First-principles data

BaY2Te4 in Pnma, orthorhombic
functional: DFT-HSE06
calculated band gap: 1.41 eV

ZrTi4 in I4/m
functional: DFT-r2SCAN
resistivity times mean free path along worst axis: 14.8 ×10⁻¹⁶ Ω m²

YAg3Zn in P21/m, monoclinic
functional: DFT-r2SCAN
mean Bader basin volume (Y): 16.7 Å³
mean Bader basin volume (Ag): 21.1 Å³
mean Bader basin volume (Zn): 17.0 Å³

UWB4 in Cmmm
functional: DFT-r2SCAN
resistivity times mean free path along worst axis: 35.5 ×10⁻¹⁶ Ω m²

Ag2CuInF6 in P21/c, monoclinic
functional: DFT-r2SCAN
field gradient Vzz (In): 3.30 ×10²¹ V/m²
field gradient's asymmetry (In): 0.21
quadrupole coupling size (In): 61.6 MHz
highest NQR line (In): 10.2 MHz

potassium hexachloromanganate(IV) in Fm-3m, cubic
functional: r2SCAN+U shifted to the HSE06 gap
direct absorption at 589 nm: 0.028 per μm
efficiency of an ideal solar cell 0.5 μm thick by direct absorption: 12.1 %

YbTcO3 in R3c
functional: DFT-r2SCAN
formation energy: -2.43 eV per atom

RbCeF5 in C2/c
functional: DFT-r2SCAN
energy above hull: 0.0 meV/atom
cohesive energy: 5.09 eV/atom
density: 4.58 g/cm³

LaZn3As3 in P63/mmc, hexagonal
functional: r2SCAN shifted to the HSE06 gap
calculated onset above band gap: 0.88 eV
onset of direct absorption at 10 per μm: 2.04 eV
direct absorption at 589 nm: 12 per μm
efficiency of an ideal solar cell 0.5 μm thick by direct absorption: 8.2 %

BaCu2V2O8 in I-42d, tetragonal
functional: DFT-r2SCAN
hole mass (in the ab plane): 18 m_e
hole mass (along c): 23 m_e

Ti6Fe7Al16 in Fm-3m, cubic
functional: DFT-r2SCAN
magnetisation: 0.094 T
spin polarisation at Fermi level: 4 %

LiPa2PuS4 in P2/m, monoclinic
functional: DFT-r2SCAN
magnetic moment: 0.39 μB per atom